Calculated properties

When the gas-phase dissociative ionization e⁻ + NbPhF4 → NbF4 + Ph⁺ + 2 e⁻ is calculated with ωB97M-V//ωB97X-D3(BJ) (remark: not checked against measurements), the thermodynamic threshold (T = 0 K) is 10.85 eV.
We ran one-shot HSE06 on r2SCAN+rVV10 orbitals and geometries on a free-standing (111) film of 6 cation layers cut from polar orthorhombic (Pca21) ZrO2 (polar axis c, with 1 × (OH⁻ added on the positive face and H⁺ added on the negative face), doped with 1 Sr for Zr and 1 O vacancy per 46 Å² cell, dopants in the middle layers) (remark: not checked against measurements; the doped film is only metastable; sensitive to the arrangement of H; the k-mesh can miss a band edge) and found that its IP of the P+ surface is 7.28 eV, its E_vac − E_VBM at the negative polar surface is 6.72 eV, its Eea (positively polarised face) is 2.17 eV, its EA (negative polar face) is 1.60 eV and its computed band gap (counting any surface states) is 5.12 eV.
We ran HISS on the (Al_C + V_C) complex in diamond (C) (spin magnetic moments of 1 and 0 μB in charge states -2 and -3, respectively) (remark: an unsure charge correction) and found that its mass-weighted structural difference ΔQ = (Σ mi ΔR_i²)^½ between charge states -2 and -3 is 0.60 amu^½ Å and its maximum atomic displacement between charge states -2 and -3 is 0.09 Å.
When an O atom (bonded to 4 Ga; 2.63 Å from the defect) at an O vacancy (charge 0; the missing O was bonded to 1 In, 2 Ga and 1 Zn; nearest metals In at 1.6 Å, Ga at 1.7 Å, Ga at 2.3 Å, Zn at 2.8 Å and Ga at 3.4 Å) in amorphous indium gallium zinc oxide with an atomic ratio of In:Ga:Zn = 2:3:1 is calculated with LAK on r2SCAN geometries (remark: such values missed their lab check; a learned potential made the glass; the sign means little, as η is near 1), the ¹⁷O quadrupole coupling constant (C_Q) is 3.37 MHz.
When an O atom (neighbours In at 2.06 Å (which has 4 O), In at 2.10 Å (5 O), In at 2.21 Å (6 O); 2.65 Å from the defect) at an O vacancy (charge +2; the missing O was bonded to 3 In; nearest metals In at 2.1 Å, In at 2.2 Å, In at 2.5 Å, In at 3.4 Å and In at 3.8 Å) in In2O3 (amorphous) is calculated with r2SCAN (remark: such values missed their lab check; a learned potential made the glass), the ¹⁷O quadrupole coupling constant (C_Q) is 5.97 MHz and the EFG asymmetry parameter η is 0.29.
We ran DD-PBE0 on HSE06 geometries on C on O's site next to La on Al's site in α-Al2O3 (R-3c) (charge +1, spin 1/2, about C1 symmetry, nucleus: Al with 4 O at 1.75 to 2.14 Å and 1 C at 1.94 Å, 1.94 Å from the atom with the most spin) (remark: this charge is never the stable one; the sign means little, as η is near 1) and found that its aluminum-27 nuclear quadrupole coupling eQV_zz/h is -9.83 MHz.
When Pt(CH2CHCH2)(CH2CHCH) adsorbed on the Pt(111) surface is calculated with RPBE//rev-vdW-DF2 (remark: the same calculation in rev-vdW-DF2 missed its lab check), the formation energy with Pt(s), CH4(g) and H2(g) as reference states is 6.99 eV.
When a surface As atom (bonded to 3 Ga, and to Al of the adsorbate; 0.2 Å below the adsorbate-free surface's top heavy atom) beside intact adsorbed AlEt3 on clean GaAs(110) surface (areal coverage of 0.74 per square nanometer) is calculated with HSE06 ΔSCF on r2SCAN+rVV10 geometries (remark: its lab check passed, but had no case like this; partly dissociated, with a bond stretched by over 18%), the ΔEB(As 3d5/2) relative to the substrate line is 0.24 eV.
We ran HSE06 on r2SCAN geometries on a Ga atom (bonded to 5 O at 1.86 to 2.06 Å) in amorphous ternary oxide containing indium and gallium in a mole ratio of 2 to 1 (sample 3, generated by quenching, no defect introduced) (remark: such values missed their lab check; a learned potential made the glass) and found that its nuclear quadrupole coupling constant C_Q of ⁷¹Ga is 26.4 MHz.
We ran r2SCAN+rVV10 on β-Si3N4(0001), rearranged from the bare surface, with 3 O substituted for 2 N at 1.3 places per nm² (periodic surface cell, 1.50 nm² in area) (remark: a rebuilt layer, which a real surface needn't reach) and found that its broken back-bond count per simulation cell is 8.
When gaseous Cu(nacnac)(C2H4) (name: (N,N'-dimethyl-2,4-pentanediiminato)(ethylene)copper) is calculated with G0W0@ωB97X-D3(BJ)//ωB97X-D3(BJ) (remark: not checked against measurements), the EB of occupied level 31 (numbered from the HOMO, degenerate levels grouped) is 23.9 eV, the EB of occupied level 32 (numbered from the HOMO, degenerate levels grouped) is 24.5 eV and the EB of occupied level 33 (numbered from the HOMO, degenerate levels grouped) is 27.5 eV.
When a surface Ga atom (bonded to 4 O; 0.1 Å below the adsorbate-free surface's top heavy atom; one of 2 alike) beside reacted SiHMe3 (split into C3H9Si (on O) and H (on Ga)) on pristine (010) facet of β-phase Ga2O3 (areal coverage of 0.73 per square nanometer) is calculated with r2SCAN on r2SCAN+rVV10 geometries (remark: the surface is metastable, as it has a lower form; other products may be lower), the ground-state Bader charge of Ga is 1.90 e, the atoms-in-molecules (AIM) charge on Ga with the core vacancy present and its charge counted is 2.29 e and the initial-state ΔBE(Ga 2p3/2) range across like atoms (max − min) is 0.09 eV.